Computed values

A C atom (in C2H6N; bonded to 3 H and N; one of 2 alike) of reacted HfCp(NMe2)3 (split into C9H17HfN2 (on Mo and O) and C2H6N (on Mo)) on Mo(110) slab with a p(2×1) array of O adatoms in threefold-coordinated hollows (½ monolayer) (coverage 0.89 × 10¹⁴ cm⁻²) was studied in RPBE ΔSCF on r²SCAN+rVV10 geometries (remark: its lab check passed, but had no case like this; other products may be lower), where its C 1s XPS peak position on a Fermi-referenced binding-energy scale calibrated with one measured line equals 285.22 eV.
The mean spectrum of 64 random O atoms in InGaZnO4 in the amorphous phase (without defects, with a broadening of 1 eV, energy calibration based on the measured peak position of ZnO) was studied in r²SCAN with half a core hole (remark: such values missed their lab check; a learned potential made the glass), where its O K-edge onset energy (σ = 0.25 Mb) equals 531.97 eV, its absorption-weighted mean photon energy ⟨E⟩ at the O K edge from 528 to 548 eV equals 538.87 eV and its photon energy at the only peak of the oxygen K-edge X-ray absorption spectrum equals 537.6 eV.
Within DFT (PBEsol), wurtzite Al0.75Sc0.25N with P on 4.17% of the anion sites (stress-free, one quasi-random Al36Sc12P2N46 cell) is found to have a static k value perpendicular to the c-axis at fixed strain of 10.23 and a static dielectric constant along c at fixed strain of 13.47.
an isolated pair of neutral Al and P atoms (lowest electronic state found, head-on collision, by centre-of-mass energy) was studied in scalar-relativistic ωB97M-V (remark: not checked against measurements), where its minimum internuclear distance at a collision energy of 1 eV equals 1.680 Å, its minimum internuclear distance at a collision energy of 3 eV equals 1.581 Å, its minimum internuclear distance at a collision energy of 10 eV equals 1.394 Å, its minimum internuclear distance at a collision energy of 30 eV equals 1.141 Å, its minimum internuclear distance at a collision energy of 100 eV equals 0.833 Å and its minimum internuclear distance at a collision energy of 300 eV equals 0.605 Å.
Within r²SCAN on HSE06 geometries, an oxygen vacancy next to an oxygen vacancy in monoclinic hafnium(IV) oxide (charge -1, spin 1/2, on the O site with 4 Hf at a mean 2.20 Å and the O site with 4 Hf at a mean 2.20 Å, about Ci symmetry, nucleus: Hf with 7 O at 2.04 to 2.24 Å, 4.05 Å from the atom with the most spin, mean of 2 alike) is found to have an integrated spin magnetization in the atom's Voronoi volume of 0.002 electrons.
the dissociation of adsorbed C6H6 into adsorbed cyclo[CCHCHCHCHCH] and adsorbed H on Ir(111) was studied in harmonic transition-state theory on r²SCAN+rVV10//rev-vdW-DF2 (remark: the same calculation in rev-vdW-DF2 missed its lab check on barriers), where its base-10 logarithm of the forward reaction rate constant in s⁻¹ at 200 °C equals 2.6, its base-10 logarithm of the forward reaction rate constant in s⁻¹ at 300 °C equals 4.6, its base-10 logarithm of the forward reaction rate constant in s⁻¹ at 400 °C equals 5.9, its log10 of the reverse rate coefficient in s⁻¹ per surface site at 300 °C, for unit coverages of the reacting species equals 7.1 and its log10 of the reactive sticking probability at 300 °C equals 0.0.
Within HSE06 ΔSCF on r²SCAN+rVV10 geometries, a C atom (in a molecule with no bond to the surface; bonded to 3 H and C; 1.5 Å above the adsorbate-free surface's top heavy atom) of intact adsorbed (3-aminopropyl)triethoxysilane on a-SiO2 with CH3 bonded to surface Si at 4.1 groups/nm² (coverage 0.69 × 10¹⁴ cm⁻²) (remark: not checked against measurements; one small patch, and a learned potential made the glass) is found to have a core-level C 1s binding-energy shift (relative to C bonded to 3 H and C in gaseous APTES) of -0.88 eV.
Within r²SCAN+rVV10//rev-vdW-DF2, the CH3C(C)CH* fragmentation step giving CH3CC* + CH* on an Ru(10-11) slab (remark: not checked against measurements) is found to have a ΔE_rxn (species adsorbed separately) of -0.74 eV.
F atom elimination from TiH2F2 upon gas-phase electron capture to leave the TiH2F⁻ anion was studied in CCSD(T)//ωB97X-D3(BJ) (remark: not checked against measurements), where its thermodynamic energy threshold E_thr at 0 K equals 5.11 eV.
Within PBEsol on rescaled r²SCAN geometries, an additional O atom in a-W4N (one simulated sample, most stable site, local environment of W at 2.08, 2.09, 2.14 and 2.14 Å, neglecting zero-point motion) (remark: not checked against measurements; the glass itself settled at a site, which makes this unsure; a most stable site has a host atom moved to another place, and a lower one may have been missed; a learned potential made the glass) is found to have an E_sol (most stable site, per atom, vs. triplet O2 gas) of -3.08 eV.
the gas-phase ion-pair formation e⁻ + SbMe2(SMe) → SbMe(SMe)⁺ + CH3⁻ + e⁻ was studied in B2GP-PLYP-D3(BJ)//ωB97X-D3(BJ) (remark: not checked against measurements), where its thermodynamic energy threshold E_thr at 0 K equals 9.34 eV.
The reaction Al(hfac)* + 2 F* → Al vacancy + AlF2(hfac)(g) at a top Al atom (originally bonded to 2 O and 2 F) on a-Al2O3 with 7.2 F/nm² (surface unit cell of 1.11 nm²) was studied in ωB97M-V//r²SCAN+rVV10 (remark: not checked against measurements; one patch of a glass that a learned potential made; the surface is metastable, as it has a lower form), where its energy to desorb the etch product equals 2.89 eV.